HSE run on CdGa4Sb4S (space group R3m), (11-20) surface, 4.3 Å film finished: computed E_g = 1.81 eV